CO adsorbed on bare bixbyite Y2O3(111), coverage 0.52 per nm², intact
functional: RPBE-D3//r2SCAN+rVV10
adsorption energy (negative if bound): -0.36 eV

adsorbate-free (111) surface of CoSi<sub>2</sub> with Si/Co/Si as its top three atomic layers, surface Co atom (bonded to 7 Si, and to Cl of the adsorbate; 0.5 Å below the adsorbate-free surface's top heavy atom) beside reacted HfCl4 (split into Cl3Hf (on Co and Si) and Cl (on Co and Si)), at a coverage of 0.91/nm²
functional: PBEsol ΔSCF on r2SCAN+rVV10 geometries
remark: its lab check passed, but had no case like this; other products may be lower
core-level Co 2p3/2 binding-energy shift (relative to the substrate's own line): -0.26 eV

gas-phase ligand-exchange reaction MoO<sub>2</sub>I<sub>2</sub> + SiH(CH<sub>3</sub>)<sub>3</sub> → MoH(O)<sub>2</sub>I + SiI(CH<sub>3</sub>)<sub>3</sub>
functional: PW6B95-D3(BJ)//ωB97X-D3(BJ)
remark: not checked against measurements
activation enthalpy at 298 K (from separated reactants, singlet path): 74.9 kJ/mol

TiN(111) surface with a full O monolayer at bulk-continuation N sites, one in three O present as O-H, reaction O-H* + MoO2Cl2 → O-MoOCl2(OH)*, 0.93 nm² surface unit cell
functional: r2SCAN+rVV10
length of the new H-O bond in the product: 0.99 Å
length of the new Mo-O bond in the product: 2.43 Å

low-density a-InGaZnO<sub>4</sub> model with ρ = 5.24 g·cm⁻³, O atom (bonded to 2 In and 2 Zn at 2.02 to 2.12 Å), defect-free quenched configuration #7
functional: HSE06 on r2SCAN geometries
remark: such values missed their lab check; a learned potential made the glass
quadrupole coupling C_Q of ¹⁷O: 1.84 MHz

ion-pair process e⁻ + AlF<sub>3</sub>(CO) → [AlF<sub>3</sub>]⁻ + [CO]⁺ + e⁻ (gas phase)
functional: r2SCAN-D4//ωB97X-D3(BJ)
remark: not checked against measurements
thermochemical threshold energy at 0 K: 13.43 eV

the reaction Al(C2H5)F2* → Al(C2H5)F* + F* on Al/Rh-terminated RhAl(110)
functional: rev-vdW-DF2
remark: this method puts whole depositions too far uphill
reaction energy (each species adsorbed separately): 0.59 eV

bare Ru(0001), ordered monolayer of the alcohol C12H26O (R-OH → RO* + ½ H2, R = dodecyl), 3.97 molecules per nm², 1 per cell
functional: optB88-vdW on rev-vdW-DF2 geometries
remark: this kind of calculation missed its lab check; such changes were mostly too negative; noisy by about 0.05 eV
change in work function on coating: -2.00 eV

gas-phase reaction Hf(N(CH3)2)3Cp + SiH3OH → Hf(N(CH3)2)2(OSiH3)Cp + HN(CH3)2, second reactant: a molecular model of a lone silanol, in its smallest model; surface modeled: silica
functional: PW6B95-D3(BJ)//ωB97X-D3(BJ)
remark: not checked against measurements
activation enthalpy at 298 K (from separated reactants, singlet path): -29.5 kJ/mol

single Pb atom on freestanding pristine graphene, at the relaxed adatom position
functional: r2SCAN+rVV10
Bader charge of Pb: 0.10 e
Hirshfeld moment of Pb: 1.67 μB
net spin moment: 2 μB
shortest Pb-C distance: 2.88 Å

Si dangling bond (backed by three N) near the interface of SiO2 on Si3N4 (model 2), 2.3 Å into the a-Si<sub>3</sub>N<sub>4</sub> from interface 1
functional: HISS
remark: one site in one model; shallow levels aren't counted
stable charge with the Fermi level at the VBM of amorphous Si3N4: 1 e
stable charge with the Fermi level at the CBM of amorphous Si3N4: -1 e

gas-phase reaction Rh(Me-amd)(CO)2 → Rh(CO)2 + Me-amd, Me-amd: N,N'-dimethylacetamidinato
functional: PBE0-D3(BJ)
remark: not checked against measurements
bond dissociation enthalpy at 298 K: 363.1 kJ/mol
reaction entropy at 298 K and 1 bar: 196 J/(mol K)

the gas-phase ion-pair formation e⁻ + CH2FCHF2 → CHF2CHF⁺ + H⁻ + e⁻, parent molecule: 1,1,2-trifluoroethane
functional: CCSD(T)//ωB97X-D3(BJ)
remark: not checked against measurements
thermochemical threshold energy at 0 K: 12.85 eV

one Ta atom on free-standing monolayer h-BN with a 21.8° tilt boundary of pentagons and heptagons, with N-N bonds
functional: r2SCAN+rVV10
remark: this method missed its lab check
binding energy (at its deepest site, against the free atom, positive if bound): 4.90 eV
energy relative to the free atom (at the transition state for passing through): -0.08 eV
energy relative to bulk Ta (at its deepest site): 3.41 eV
energy relative to bulk Ta (at the transition state for passing through): 8.23 eV
energy relative to an adatom on the pristine sheet (at its deepest site): -4.10 eV
energy relative to an adatom on the pristine sheet (at the transition state for passing through): 0.73 eV

short-circuited TiN(111)/Pca2_1-Hf<sub>0.5</sub>Zr<sub>0.5</sub>O<sub>2</sub>(001)/TiN(111) heterostructure with each electrode terminated by its Ti plane, 8 cation planes thick, ordered alloy, rock-salt TiN strained to fit the film, abrupt single-domain model, polarization counted from cubic fluorite, polarized from bottom to top, with one O vacancy between cation planes 7 and 8 from the bottom, on a site that is threefold in the bulk, one per 79 Å², neutral cell
functional: r2SCAN+rVV10
remark: not checked against measurements; the film became distorted at an interface
distance from the emptied site to the nearest Zr (after relaxation): 1.88 Å
distance from the emptied site to the nearest O (after relaxation): 2.43 Å
distance from the emptied site to the nearest Hf (after relaxation): 1.99 Å

titanium disilicide (TiSi<sub>2</sub>) (space group Fddd, No. 70), substrate-free layer, 0.43 nm thick, parallel to the (001) plane, a < b < c, 2 atomic layers thick, T = 300 K, transport along [1-10]
functional: r2SCAN meta-GGA
remark: not checked against measurements
ballistic conductance per width (Fermi level shifted by -0.2 eV): 3.72 G₀/nm
ballistic conductance per width (Fermi level shifted by -0.1 eV): 4.15 G₀/nm
ballistic conductance per width (Fermi level shifted by +0.1 eV): 4.40 G₀/nm
ballistic conductance per width (Fermi level shifted by +0.2 eV): 4.15 G₀/nm